DFT results

With HSE06 hybrid DFT, we obtain for a pair made of Y incorporated on the Hf sublattice and Sn incorporated on the Hf sublattice in monoclinic HfO2 (P21/c) (charge 0, spin 1/2, about C1 symmetry, nucleus: Sn with 6 O at 2.00 to 2.13 Å, part of the defect, 2.71 Å from the atom with the most spin) (remark: the isotropic part lacks core polarization) a smallest-magnitude ¹¹⁹Sn A-tensor principal component of 91.6 MHz, an intermediate-magnitude principal value of the ¹¹⁹Sn hyperfine tensor of 93.9 MHz and a largest-magnitude ¹¹⁹Sn A-tensor principal component of 111 MHz.

Calculations on the aqueous cleavage of the Si-O bond of Si(CH3)2-O in the ring Si(CH3)2O(SiH2O)3 (a cluster model of a low-k organosilicate) by F⁻ (3 further explicit waters, etchant at 1 mol/L, associative path) with PBE0-D3(BJ)/SMD//B3LYP-D4 (remark: this method missed its lab check) yield a Gibbs free energy barrier at 25 °C (largest rise from the reactants or any preceding minimum) of 85.7 kJ/mol and a common logarithm of the transition-state theory (TST) rate per bond per second in 1 molar etchant at 25 °C of -2.2.

With optB88-vdW on rev-vdW-DF2 geometries, we obtain for an ordered monolayer of C6H6O (R-OH → RO* + ½ H2, R = phenyl) on clean Mo(110) single-crystal surface (remark: this kind of calculation missed its lab check; at one density or more, a ring has leant over, and binds through its carbons) a SAM packing density with the lowest energy per adsorbate (3.58 vs 4.09 vs 4.77) of 4.77 molecules/nm².

Calculations on N on O's site next to interstitial H in cubic Y2O3 (Ia-3) (charge 0, C1 symmetry, local vibrational mode: the 2nd highest of 3, a bend or wag of H across its bond to N) with PBEsol at r²SCAN's lattice yield a vibrational frequency in the harmonic approximation of 876 1/cm.

Calculations on Pd_i in amorphous Ti35Al15N50 (relaxed from the largest voids, mean over sites) with r2SCAN meta-GGA (remark: not checked against measurements; a learned potential made the glass; the glass settled further at some sites) yield a heat of solution relative to bulk Pd of 0.80 eV.

With r2SCAN meta-GGA, we obtain for a pair made of a native N interstitial and B incorporated on the Ga sublattice in alpha-GaN (charge +1, Cs symmetry, local vibrational mode: the 5th highest of 8, in a phonon gap) (remark: its lab check passed, but had no case like this) an isotopic shift in harmonic frequency on replacing the defect's ¹⁴N with ¹⁵N of -2.8 1/cm and a Δω_harm (¹¹B→¹⁰B at defect B) of 1.4 1/cm.

Calculations on an Au interstitial in anatase (TiO2) (in the lowest form on its migration path) with GGA-PBEsol (remark: not checked against measurements) yield a relaxation volume for q = +3, EF at the VBM of 14.9 Å³ and a trace of the relaxation volume tensor for q = +3, EF at the CBM of 11.3 Å³.

With HSE06 hybrid DFT, we obtain for a pair made of F incorporated on the O sublattice and Al incorporated on the Ge sublattice in quartz-type GeO2 (charge -1, spin 1/2, about C1 symmetry, nucleus: O with 2 Ge at 1.73 to 1.79 Å, 1.79 Å from the atom with the most spin, the lower in isotropic coupling's size of 2 such) (remark: this charge is never the stable one) an a_iso(¹⁷O) of -61.2 MHz, a ¹⁷O anisotropic hfi parameter (A∥ − a)/2 of -15.0 MHz, an eQV_zz/h at the ¹⁷O nucleus of -7.21 MHz, an EFG asymmetry parameter η of 0.65, a N↑ − N↓ in the atom's Voronoi cell of 0.088 electrons and a s contribution to the site's PAW-sphere spin magnetisation of 0.007 electrons.

With TASK, we obtain for a Si vacancy near the interface of SiO2 on 4H-SiC(1-100) (1.0 Å into the 4H-SiC from interface 1, at a site bonded to 3 C + 1 O) (remark: one site in one model; one charge is only metastable; includes a wider rearrangement of the stack; its rebonding leaves an atom further out short of a bond; not converged with the cell's size; the same calculation in HSE06 missed its lab check) a (-2/-3) charge transition level above the VBM of 4H-SiC of 3.49 eV and a (-3/-4) charge transition level above the VBM of 4H-SiC of 3.19 eV.

With RPBE, we obtain for Al diffusion along the Σ9 (114)[1-10] symmetric tilt grain boundary in fcc Cu (remark: the same calculation in r2SCAN missed its lab check) a ΔE_sub of Al relative to the most stable Al state there of 0.00 eV, an energy difference between the substitutional Al–vacancy pair on Cu sites and the most stable state of Al there of 0.73 eV and an energy of the Al interstitial/interstitialcy relative to the lowest-energy Al configuration there of 1.54 eV.

Calculations on InGaZnO4 (R3m) with Hf on 4% of the Zn sites (4.9×10²⁰ cm⁻³) (crystal with Ga and Zn in separate layers, periodic array of neutral dopants, at the undoped r2SCAN lattice, no spin-orbit coupling) with r2SCAN meta-GGA (remark: not checked against measurements) yield a rigid-band EF − E_CBM of the pure host at equal electron concentration of 1.135 eV and a D(EF) for rigid bands of the pure host at matched electron density of 1.7e+21 per eV per cm³.

With rev-vdW-DF2//r²SCAN+rVV10, we obtain for CF2 adsorbed on Ge(110), with one H on each top Ge atom (coverage 0.74 per nm², reacted: CHF2 (with H from the surface, on Ge)) (remark: not checked against measurements; other products may be lower) a reactive adsorption energy E_ads vs. gas-phase adsorbate (more negative = stronger binding) of -2.52 eV.

With RPBE at r²SCAN's lattice, we obtain for a vacancy of C next to interstitial H in C (Fd-3m) (charge -2, Cs symmetry, local vibrational mode: the highest of 2, mainly a stretch of C-H) (remark: may depend on the cell's size and k-points; rough, as the stretch pulls hard on its neighbours) a vibrational frequency in the harmonic approximation of 2702 1/cm.

Calculations on Ba on Hf's site in 1T-HfS2 (P-3m1) with HSE06 hybrid DFT yield a highest thermodynamically stable charge state of 2 e.

With PBEsol on HSE06 geometries, we obtain for Tc on Al's site in α-Al2O3 (R-3c) (charge +3, spin 1/2, about C1 symmetry, nucleus: Al with 6 O at 1.84 to 1.95 Å, 3.35 Å from the atom with the most spin) a N↑ − N↓ in the atom's Voronoi cell of 0.005 electrons.

With r2SCAN meta-GGA, we obtain for a pair made of Ta incorporated on the Hf sublattice and La incorporated on the Zr sublattice in ordered Hf0.5Zr0.5O2 (Pc) (an ordered alloy, in its lowest form at each charge) (remark: not checked against measurements) a charge-state transition level (0/-1) referenced to the VBM of 4.06 eV, a pressure coefficient of ε(0/-1) − EV of 12 meV/GPa and a ∂(E_CBM − ε(0/-1))/∂P of 1 meV/GPa.

With PW6B95-D3(BJ)//ωB97X-D3(BJ), we obtain for the reactant complex of the gas-phase protolysis WH2Cp2 + CH3C(O)OH → WH(CH3C(O)O)Cp2 + H2 (singlet) (remark: not checked against measurements) a ΔH(298 K) relative to separated reactants of -36.5 kJ/mol.

With r2SCAN meta-GGA, we obtain for RuSi (Pm-3m) (under a constant hydrostatic pressure of 8 GPa, in tension along [111], other stresses relaxed, stress and strain counted from the hydrostatic state) (remark: past the first instability in r2SCAN) a frequency of the softest non-translational phonon mode in a small supercell under 10% tensile strain (negative values denote imaginary modes) of -1.81 THz and a frequency of the softest non-translational phonon mode in a small supercell under 17.5% tensile strain (negative values denote imaginary modes) of -4.01 THz.

With r2SCAN meta-GGA, we obtain for GaN (space group P63mc) doped with 2.7×10²¹ cm⁻³ Zr (6.25% of the Ga sublattice) (periodic array of neutral dopants, at the undoped r2SCAN lattice, no spin-orbit coupling) (remark: not checked against measurements; one dopant per cell can't show mixed charge states; dopant states pin the Fermi level, so the carrier count is an estimate) a no. of mobile electrons per dopant atom of 0.63.

With PBEsol ΔSCF on r²SCAN+rVV10 geometries, we obtain for a C atom (bonded to 2 H, N and C; C-N 1.47 Å, C-C 1.52 Å; one of 2 alike) of intact adsorbed SiH2(NEt2)2 on bare, unpassivated NiSi(010) (space group No. 62, Pnma setting, b shortest) (coverage 0.44 per nm²) (remark: its lab check passed, but had no case like this; the thin slab distorts; the surface is metastable, as it has a lower form; a charge-transfer final state, so the main line may lie higher) an EB(C 1s) (EF = 0, calibrated to one experimental line) of 286.17 eV.

Calculations on chlorine interstitial (Cl_i) in a-In-Ga-Zn-O with In:Ga:Zn = 1:1:4 (mean over sites) with DD-PBE0 (remark: a learned potential made the glass; not checked against measurements; a lower hop is often missed; one hop doesn't show how mobile it is) yield a lowest Em for one Cl hop, q = -1 of 1.55 eV.

Calculations on an O atom (neighbours Ga at 1.77 Å (which has 4 O), In at 2.01 Å (5 O)) in amorphous phase of InGaZnO4 (3 K/ps quench) (defect-free, quenched sample 7, 1 eV broadening, energy scale calibrated to ZnO's measured peak) with r²SCAN with half a core hole (remark: such values missed their lab check; a learned potential made the glass) yield a photon energy at which the O K-edge absorption cross section first reaches 0.25 Mb of 530.90 eV, a center of gravity of the O K-edge absorption from 528 to 548 eV of 538.47 eV, an E_peak (O K-edge XAS, peak 1 of 2) of 534.5 eV and an O K-edge absorption peak energy (2nd of 2 peaks) of 538.6 eV.

Calculations on one impact of a neutral 50 eV Ar atom on α-quartz SiO2(0001), 9.7 geminal silanols/nm², after OH → Cl exchange of 9.7 per nm² (incident along the normal, on a line that passes 1.93 Å from Cl 0.7 Å above the top and 0.54 Å from O 1.4 Å below the top, slab at 0 K, at the moment of the greatest force on the projectile) with r²SCAN molecular dynamics (remark: one trajectory, not a mean) yield a force F exerted on the projectile of 39.7 eV/Å, a distance between the projectile and the nearest O atom of 1.42 Å and an E_kin,proj of 18.63 eV.

With r2SCAN meta-GGA, we obtain for an In atom (bonded to 7 O; 3.89 Å from the defect) at interstitial H (charge -1; as H on metal; nearest metals Ga at 1.6 Å, Ga at 2.9 Å, In at 2.9 Å, In at 3.0 Å and Ga at 3.2 Å) in amorphous indium-gallium oxide (3:1 In:Ga) (remark: not checked against measurements; a learned potential made the glass; usually not the lowest form at this charge; without the cell's charged background, about 0.2 eV higher per unit of positive charge; with the core hole its sign may differ) an In 1s binding energy shift without final-state effects, relative to the In average in the defect-free film of 0.13 eV and a defect-induced initial-state shift in the In 1s binding energy of the same atom of -0.01 eV.